Simulation summary

O/TiN(100) at a coverage of 8.4 atoms/nm² on the initially bare surface, recoil ejection of TiO4 from the surface, E_kick = 29.64 eV away from the surface along its normal, on TiO4 as a whole incl. bridging ligands, single run, 1 Ti-N and 4 O-Ti anchoring bonds, Ti 0.25 Å below the topmost atom, 0.71 nm² cell, 0 K / r2SCAN molecular dynamics / height gain of the TiO4 after 7.59 fs 0.520 Å / height gain of the TiO4 after 16.56 fs 1.04 Å / height gain of the TiO4 after 26.88 fs 1.54 Å / height gain of the TiO4 after 39.61 fs 2.02 Å / height gain of the TiO4 after 58.99 fs 2.55 Å / height gain of the TiO4 after 81.07 fs 3.01 Å